1. sapphire (Al2O3), substitutional gold impurity at the aluminum site (Au_Al), charge 0, spin 1, about C3 symmetry, nucleus: O with 4 Al at 1.83 to 2.00 Å, 4.21 Å from the atom with the most spin, mean of 3 alike: HSE06 principal component of A(¹⁷O) with the smallest absolute value -1.80 MHz, principal component of A(¹⁷O) with the second-largest magnitude -1.89 MHz, largest-magnitude principal value of the ¹⁷O hyperfine tensor -4.44 MHz, core spin-polarisation contribution to A_iso(¹⁷O) 0.60 MHz
2. rutile (TiO2), defect pair of a substitutional magnesium impurity at the titanium site and a missing oxygen atom (Mg_Ti–v_O), charge -1, spin 1/2, about C1 symmetry, nucleus: O with 3 Ti at 1.88 to 2.04 Å, 2.04 Å from the atom with the most spin, mean of 2 alike: HSE06 principal component of A(¹⁷O) with the smallest absolute value 0.50 MHz, principal component of A(¹⁷O) with the second-largest magnitude 7.24 MHz, largest-magnitude principal value of the ¹⁷O hyperfine tensor 8.02 MHz, core spin-polarisation contribution to A_iso(¹⁷O) -0.80 MHz
3. monoclinic HfO2 (P21/c), defect pair of a substitutional scandium impurity at the hafnium site and lithium at an interstitial site (Sc_Hf–Li_i), charge +1, spin 1/2, about C1 symmetry, nucleus: O with 3 Hf at 2.03 to 2.18 Å, 2.79 Å from the atom with the most spin: HSE06 principal component of A(¹⁷O) with the smallest absolute value -0.13 MHz, principal component of A(¹⁷O) with the second-largest magnitude -0.50 MHz, largest-magnitude principal value of the ¹⁷O hyperfine tensor -19.3 MHz, core spin-polarisation contribution to A_iso(¹⁷O) 5.24 MHz
4. monoclinic ZrO2 (P21/c), substitutional titanium impurity at the zirconium site (Ti_Zr), charge -1, spin 1/2, about C1 symmetry, nucleus: O with 3 Zr at 2.13 to 2.23 Å and 1 Ti at 2.18 Å, 2.18 Å from the atom with the most spin: HSE06 principal component of A(¹⁷O) with the smallest absolute value -2.53 MHz, principal component of A(¹⁷O) with the second-largest magnitude 3.24 MHz, largest-magnitude principal value of the ¹⁷O hyperfine tensor 4.12 MHz, core spin-polarisation contribution to A_iso(¹⁷O) 0.39 MHz
5. MgO (Fm-3m), F on O's site next to a vacancy of Mg, charge +2, spin 3/2, about C2v symmetry, nucleus: O with 5 Mg at 2.14 to 2.25 Å, with the most spin, mean of 2 alike: HSE06 (remark: HSE06, which gave the structure, may spread the hole too far) principal component of A(¹⁷O) with the smallest absolute value 22.7 MHz, principal component of A(¹⁷O) with the second-largest magnitude 23.6 MHz, largest-magnitude principal value of the ¹⁷O hyperfine tensor -90.5 MHz, core spin-polarisation contribution to A_iso(¹⁷O) 32.1 MHz
6. beta-Ga2O3, substitutional lithium impurity at the gallium site (Li_Ga), charge 0, spin 1, on the Ga site with 4 O at a mean 1.84 Å, about C1 symmetry, nucleus: O with 3 Ga at 1.85 to 1.93 Å, 2.72 Å from the atom with the most spin: HSE06 principal component of A(¹⁷O) with the smallest absolute value 0.19 MHz, principal component of A(¹⁷O) with the second-largest magnitude -1.63 MHz, largest-magnitude principal value of the ¹⁷O hyperfine tensor -10.2 MHz, core spin-polarisation contribution to A_iso(¹⁷O) 3.14 MHz